DFT results

HSE06 ΔSCF on r2SCAN+rVV10 geometries predicts that a Si atom (in C3H9NSi; bonded to N and C, and to O of the surface) of the adsorbed product of the step O-SiMe2(NMe2)* + H → O-SiMe(NMe2)* + CH4 (earlier: SiMe2(NMe2)2 binds at O-H and loses NMe2 as HNMe2) on low-cristobalite SiO₂ (101) facet terminated by single silanols at 4.9/nm² (adsorbed at a surface density of 0.61 × 10¹⁴ per cm²) (remark: its lab check passed, but had no case like this; the product may have lower forms) has a Si 2p3/2 core-level binding energy (CLBE, from the surface's pre-adsorption vacuum level, aligned to one measured peak) of 107.10 eV and a ΔBE(Si 2p3/2) vs. the substrate peak of -1.59 eV.

PBEsol ΔSCF on r2SCAN+rVV10 geometries gives a surface Si atom (bonded to F and 3 Si, and to N of the adsorbate; 1.2 Å below the adsorbate-free surface's top heavy atom) beside intact adsorbed pyridine on F/Si(100)-(2×1) (1 ML, one F per dimer atom) (adsorbed at a surface density of 0.85 × 10¹⁴ per cm²) (remark: at best metastable, as a reacted form is lower) a Si 2p3/2 core-level binding energy (CLBE, from the surface's pre-adsorption vacuum level, aligned to one measured peak) of 106.94 eV and a ΔBE(Si 2p3/2) vs. the substrate peak of 1.31 eV.